Computed values

Formula, System, Method, Result
"reconstructed, unterminated monoclinic HfO2 (001)", "recoil ejection of O from the surface, 12.32 eV primary knock-on atom O, 1.59 Å deeper than the outermost atom, 3 O–Hf bonds to the slab, directed along the normal toward vacuum, 1.06 nm² cell, 0 K, one simulation", r2SCAN molecular dynamics, height of the O atom above its initial position at 42.37 fs 3.52 Å; height of the O atom above its initial position at 53.25 fs 4.00 Å; height of the O atom above its initial position at 67.79 fs 4.54 Å; height of the O atom above its initial position at 83.99 fs 5.05 Å
adsorbate-free IrO2(110), "recoil ejection of O from the surface, 5.914 eV primary knock-on atom O in the topmost position, 2 O–Ir bonds to the slab, directed along the normal toward vacuum, 1.20 nm² cell, 0 K, one simulation", r2SCAN molecular dynamics, height of the O atom above its initial position at 6.71 fs 0.53 Å; height of the O atom above its initial position at 15.31 fs 1.06 Å; height of the O atom above its initial position at 27.45 fs 1.58 Å; height of the O atom above its initial position at 41.66 fs 2.00 Å; height of the O atom above its initial position at 65.66 fs 2.54 Å